DFT results

HISS run on CoPtNi6 [P-6m2] (remark: doubtful: the cells may be in different spin or electronic states, so their differences needn't come from the stated change) finished: density of states within about 0.4 eV of the Fermi level = 0.301 states/eV per atom, spin polarisation near the Fermi level = -31.02 %, largest spin moment on one atom = 2.325 μB
r²SCAN run on Ni4CuSn(1 0 0) surface [C2/m], 11.5 Å thick finished: mean distance to the nearest neighbour = 2.460 Å, distance between the film's outermost nuclei = 9.983 Å, shortest distance between two atoms = 2.390 Å
optB88-vdW run on HfZr3Zn8 [P3m1] finished: density of states within about 0.4 eV of the Fermi level = 0.972 states/eV per atom
PET-OMat-S (machine-learned potential) run on L10 AuCu [P4/mmm], Co substituting for Au, 1 in 16 finished: substitution energy = 1.00 eV
PBEsol run on Sc2SbSe [P-6m2], Bi at the Sb position, substituted fraction x = 1/12 finished: density of states within about 0.4 eV of the Fermi level = 0.528 states/eV per atom
PBEsol run on HfCrSi [Pnma], Ta at the Hf position, substituted fraction x = 1/8 finished: substitution energy = 0.48 eV
HISS run on PdIn(1 0 0) surface [C2/m], 6.6 Å thick finished: calculated band gap = 0.00 eV [measured: bulk PdIn (B2, Pm-3m): band gap 0 eV (a metal, no gap)]
CHGNet 0.3.0 (machine-learned potential) run on HoPO4 [I41/amd], (110) surface, 4.9 Å film finished: surface energy = 0.75 J/m2